Computed values

formula & space group & system & theory & remark & theoretical energy gap [eV] & expt. \\
\hline
CaTi$_{2}$Sn$_{2}$ & P4/nmm & - & SCAN & - & 0.00 & - \\
Au$_{3}$Ag$_{5}$Sn$_{8}$ & Pm & - & PBE & - & 0.00 & - \\
Sr$_{2}$ScBiO$_{6}$ & P4/mmm & in the unit cell of Sr$_{2}$ScNbO$_{6}$ & r2SCAN & doubtful: so small a gap may close between the k-points & 0.07 & - \\
rutile TiO2 & P42/mnm & +0.75% biaxial strain in the (001) plane & GW (G0W0 from PBE) & - & 3.00 & unstrained TiO2 (rutile, P42/mnm): band gap 3.03 eV \\
ordered In$_{0.2}$Ga$_{0.2}$Al$_{0.6}$As & R3m & - & optB88-vdW & - & 0.23 & - \\
PbZrO$_{2}$Br$_{2}$ & P4mm & - & HSE06@PBE & - & 3.10 & - \\
Ti2MnOs & Fm-3m & at 3 GPa & PBE & - & 0.00 & - \\
HgGeSe2 & Pmn21 & +2.4% biaxial strain in the (001) plane, other dimensions held & PBE & doubtful: it relaxed to a cell whose proportions differ from the given one's by over 8% & 0.43 & - \\